1. monoclinic Cl6CoNiTl2 (space group P2/m, no. 10): r²SCAN+U+rVV10 mass per unit volume 5.20 g cm⁻³, energy above the lowest-energy combination of other phases 3 meV atom⁻¹
2. Ag2ZrSe3 (space group C2/m): HSE06 calculated E_gap 1.11 eV